Calculated properties

Calculations on chalcopyrite CdSiP2 with DFT (r2SCAN) yield a highest Γ phonon frequency (with NAC) of 502 cm^-1.